Simulation summary

[rev-vdW-DF2] Ru in place of one Si atom 2.8 Å below the Si/Ti-terminated C54-TiSi2(131) surface, axes a < b < c, Ru relaxes off the site (remark: this method missed its lab check on pure metals): formation energy of substitutional Ru on the Si site (referenced to the elemental solids) = 0.84 eV, impurity segregation energy, E(this site) − E(same site type 4.6 Å deep) = -0.57 eV